Computed values

## W (bcc) sigma-5 (310)[001] symmetric tilt boundary containing B, solute coverage of one atom per 0.79 nm²
r2SCAN results
remark: only its sign was checked against measurements
Rice-Wang strengthening energy per solute atom (positive = strengthening, negative = embrittling), solute in its most stable site on either fracture surface: 0.40 eV
change in work of separation per unit area (solute at its most stable site on either fracture surface): 0.08 J m⁻²

## 4H-carborundum, titanium at an interstitial site, 4H polytype, charge +2, spin 1, about C3v symmetry, nucleus: Ti with 6 C at 2.09 to 2.34 Å and 6 Si at 2.22 to 2.53 Å, part of the defect and with the most spin
DD-PBE0 on HSE06 geometries results
remark: transition-metal guests' couplings missed their lab check; much of the isotropic part may be the PAW potential's error; the orbital term is left out, and may be large
⁴⁷Ti isotropic hyperfine coupling constant: 18.5 MHz

## ZnInGaO4 in R3m, La on Zn's site, ordered model, charge +1
HSE06 results
remark: its small supercell probably lowers the symmetry
minimum principal value of the onsite force-constant tensor Φ_ii of the lanthanum atom: 14.9 eV/Å²
on-site force constant of La along the intermediate principal axis: 15.1 eV/Å²
largest eigenvalue of the on-site force-constant matrix of La: 22.0 eV/Å²

## shorted MIM capacitor with W(110) electrodes and a tetragonal (P42/nmc) ZrO2(100) dielectric, 8 cation planes thick, clamped to the polar phase's lattice, pseudocubic indices, fourfold axis in the plane along the polar phase's long axis, bcc W strained to fit the film, abrupt single-domain model
PBEsol with a finer k-mesh on r²SCAN+rVV10 geometries results
remark: the same calculation in HSE06 missed its lab check
conduction band offset from the electrode Fermi level, mean of both interfaces: 0.70 eV
p-type SBH (average of both contacts): 3.35 eV

## OH/NH-covered β-Si3N4(0001), with 6.0 OH nm⁻² and 6.0 NH nm⁻², reaction O-[C3H9Si]* + Hf(NMe2)4 → O-Hf(NMe2)3* + [C3H9Si]NMe2 (Hf(NMe2)4 = tetrakis(dimethylamido)hafnium) at a full inhibitor layer of (dimethylamino)trimethylsilane (bound by SiMe3(NMe2) + H* → SiC3H9* + C2H7N; 2.0 per nm²), less one molecule per cell,, at a gas pressure of 10 Pa, in a 1.50 nm² simulation cell
transition-state theory on HSE06-D3(BJ)//r²SCAN+rVV10 results
remark: not checked against measurements; an unconfirmed saddle; the slab has a lower form; with estimated vibrations
log k (base 10, k in s⁻¹) for the surface reaction from the adsorbed state at 250 °C: -12.6

## gas-phase dissociative electron attachment e⁻ + In(EtCp)Me → In(EtCp) + CH3⁻
ωB97M-V//ωB97X-D3(BJ) results
remark: not checked against measurements
thermochemical threshold E_th(0 K): 0.19 eV

## Si(001)-(2×1)-Cl surface, reaction SiH3(g) + Cl* → SiH3Cl(g) (abstraction by a radical) at a surface Ge atom next to Ge, in-plane supercell area 2.36 nm²
transition-state theory on HSE06-D3(BJ)//r²SCAN+rVV10 with a ωB97M-V cluster correction results
remark: r2SCAN+rVV10 missed its lab check on barriers; a barrierless path may exist
log₁₀ of the rate of crossing the barrier from the gas, per free site, in s⁻¹, at p = 1 Torr and T = 400 °C: 4.2
log₁₀ of the rate of crossing the barrier from the gas, per free site, in s⁻¹, at p = 1 Torr and T = 600 °C: 4.2
log₁₀ of the rate of crossing the barrier from the gas, per free site, in s⁻¹, at p = 1 Torr and T = 800 °C: 4.2
log₁₀ of the rate of crossing the barrier from the gas, per free site, in s⁻¹, at p = 1 Torr and T = 1000 °C: 4.3

## silicon (space group Fd-3m) substitutionally doped with gallium to 3.9×10²⁰ atoms/cm³ (0.781 atomic percent), regularly spaced neutral dopants, constrained to the pristine r2SCAN cell, no SO coupling
LAK on r²SCAN geometries results
remark: not checked against measurements
Fermi velocity relative to that of the undoped band, corrected for supercell zone folding: 0.95
unfolded spectral weight at the Fermi level: 87 %
Ga-derived fraction of the band at the Fermi level E_F: 5.3 %
percentage contribution of the replaced atom to the undoped band at the Fermi level: 0.8 %

## single gas-phase pair of neutral Cu and Rb atoms, pair energy minus the sum of the isolated-atom energies, lowest state found
scalar-relativistic ωB97M-V results
remark: not checked against measurements
interatomic potential at 2 Å: 0.760 eV
interatomic potential at 2.2 Å: -0.379 eV
interatomic potential at 2.4 Å: -1.028 eV

## single tungsten atom substituted into the rhodium lattice 2.2 Å beneath the (111) face
BEEF-vdW on rescaled rev-vdW-DF2 geometries results
remark: the same calculation in rev-vdW-DF2 missed its lab check on pure metals
reaction energy ΔE for host + W(s) → W-substituted host + Rh(s): -1.51 eV
energy of the impurity at this site relative to the same kind of site 4.3 Å deep (negative means more stable here): -0.47 eV

## gas-phase abstraction reaction of RhCl(PF3)2 with SiH3 to give Rh(PF3)2 and SiH3Cl
r²SCAN-D4//ωB97X-D3(BJ) results
remark: the same calculation in ωB97M-V missed its lab check on transition metals' reaction enthalpies
H(products) − H(reactants) at 298 K: -70.7 kJ mol⁻¹

## gaseous Fe(CO)4(PH3), name: tetracarbonyl(phosphine)iron
ωB97X-D3(BJ) results
zero-point vibrational energy: 1.731 eV

## single gas-phase pair of neutral S and Ta atoms, pair energy minus the sum of the isolated-atom energies, lowest state found
scalar-relativistic MP2 results
remark: not checked against measurements; lacks spin-orbit coupling, which matters here
interatomic potential at 1.6 Å: 2.142 eV
interatomic potential at 1.8 Å: -3.872 eV
interatomic potential at 2 Å: -5.663 eV

## o-hafnium(IV) oxide in Pca21, #29, vacancy–carbon defect pair (V_{O}–C_{O}), charge -1, spin 1/2, on the O site with 3 Hf at a mean 2.10 Å and the O site with 4 Hf at a mean 2.18 Å, about C1 symmetry, nucleus: O with 4 Hf at 2.13 to 2.27 Å, 2.15 Å from the atom with the most spin
HSE06 results
remark: this charge is never the stable one; the electron may be partly the host's own
p-projected spin magnetization within the atom's PAW sphere: 0.010 electrons

## CHC adlayer on the Co/Si-terminated CoSi2(110) surface, slab cell with a surface area of 1.21 nm²
rev-vdW-DF2 results
remark: not checked against measurements; lies above a mixture of thinner and denser layers in rev-vdW-DF2
E_f per adsorbate at 7.4 nm⁻² (average, referenced to CH4(g) and H2(g)): 3.56 eV
E_f per adsorbate at 8.2 nm⁻² (average, referenced to CH4(g) and H2(g)): 3.67 eV

## amorphous In-Ga-Zn oxide (In:Ga:Zn = 5:1:6), O atom (bonded to 2 In, 1 Ga and 1 Zn; 2.59 Å from the defect) at an O vacancy (charge 0; the missing O was bonded to 1 In, 1 Ga and 2 Zn; nearest metals Ga at 1.7 Å, In at 1.8 Å, Zn at 1.9 Å, Zn at 2.8 Å and Zn at 2.9 Å)
r2SCAN results
remark: such values missed their lab check; a learned potential made the glass
¹⁷O NMR quadrupolar coupling parameter C_Q: -2.00 MHz
quadrupole asymmetry parameter η: 0.35

## amorphous indium gallium zinc oxide with an atomic ratio of In:Ga:Zn = 1:1:2, O atom (bonded to 1 Ga and 3 Zn; 3.92 Å from the defect) at an O vacancy holding two H (charge +2; as one H on metal and a hydroxyl; the missing O was bonded to 1 In, 1 Ga and 2 Zn; nearest metals In at 2.0 Å, Zn at 2.2 Å, Zn at 2.4 Å, Ga at 2.6 Å and Zn at 3.5 Å)
HSE06 on r²SCAN geometries results
remark: such values missed their lab check; a learned potential made the glass; includes a lasting rearrangement of the glass
¹⁷O NMR quadrupolar coupling parameter C_Q: -3.13 MHz

## HF2⁻-mediated Si–N bond breaking in the SiF3-NHSiH3 cluster model of silicon nitride in water, 3 added explicit waters, c(etchant) = 1 mol/L, along the associative path
ωB97M-V/SMD//B3LYP-D4 results
remark: this method missed its lab check
electronic energy of the fourth transition state relative to the separated reactants (Si-N breaks and H transfer): -93.2 kJ/mol
electronic energy of the post-reactive complex measured from the reactants at infinite separation: -157.8 kJ mol⁻¹

## SiF3-OB(OH)2 + H3O⁺ acid hydrolysis reaction in water (Si-O cleavage, borosilicate glass cluster model), 3 added explicit waters, c(etchant) = 1 mol/L, along the associative path
ωB97M-V/SMD//B3LYP-D4 results
remark: this method missed its lab check; a lower path may exist; probably too high, as the hydronium must stay beside the bond
ΔG‡ component at 25 °C from the electronic energy in vacuum: 73.6 kJ mol⁻¹
ΔΔG‡_solv (continuum model, 25 °C): -77.4 kJ mol⁻¹
ZPE correction to the activation free energy at 25 °C: 12.1 kJ mol⁻¹
thermal enthalpy term ΔH‡_therm of the Gibbs energy of activation at 25 °C: -3.2 kJ mol⁻¹
activation entropy term −TΔS‡ at 25 °C: 60.2 kJ mol⁻¹

## an adlayer of CN on Si-terminated TaSi2(10-12), 1.53 nm² cell
r²SCAN+rVV10//rev-vdW-DF2 results
remark: not checked against measurements; the surface itself rearranges; may be far too high, as forms that rebuild the surface were set aside
adsorbate formation energy, averaged over all adsorbates at 11.8/nm², with respect to CH4(g), NH3(g) and H2(g): 2.84 eV

## atomic F adsorbed on bare Au(111), coverage 0.86 per nm²
vdW-DF2 results
remark: the same calculation in r2SCAN+rVV10 missed its lab check; the real surface's reconstruction is left out
electronic adsorption energy ΔE_ads, exothermic negative: -3.14 eV
adsorption energy with respect to 1/2 F2(g): -2.23 eV

## *CH3CNCH → *CH2CNCH + *H over Ir(111)
harmonic transition-state theory on r²SCAN+rVV10//rev-vdW-DF2 results
remark: the same calculation in rev-vdW-DF2 missed its lab check on barriers
log10 of the forward rate constant in s⁻¹ at 200 °C: 8.1
log10 of the forward rate constant in s⁻¹ at 300 °C: 8.9
log10 of the forward rate constant in s⁻¹ at 400 °C: 9.5
common logarithm of the rate constant of the back reaction in s⁻¹ per site, at 300 °C and unit coverages: 7.3

## ZrO2(-111) (monoclinic, hydroxylated, 4.5 bridging OH/nm²), band of the antisymmetric deformation of CH3 bonded to Si (6 modes per cell) at the reacting site after the step O-H* + SiMe3(NMe2) → O-SiMe3* + HNMe2, 1.3 nm² per periodic cell
r²SCAN+rVV10 results
remark: such values missed their lab check in r2SCAN+rVV10; the product may have lower forms
intensity-weighted mean harmonic frequency: 1445 cm-1
harmonic vibrational frequency upon H-to-D isotopic substitution: 1042 cm-1

## hydrolysis of the Ga–O bond in the Ga2O3 cluster model Ga(OH)F(H2O)-OGa(OH)2(H2O) by H2O in aqueous solution, 3 extra explicit H2O, pure water, hydrolysis reaction
r²SCAN-D4/SMD//B3LYP-D4 results
remark: this method missed its lab check; the change with temperature is unreliable; the metal has fewer neighbors than in many solids, so may react far more easily than its film; the metal may hold too few waters; ωB97M-V's barriers on metals are below measured ones; forms with a further bridge, which can be much lower, were left out
log₁₀(k_TST/s⁻¹) per bond (pure H₂O, 80 °C): 8.8
log₁₀(k_TST/s⁻¹) per bond (pure H₂O, 160 °C): 8.9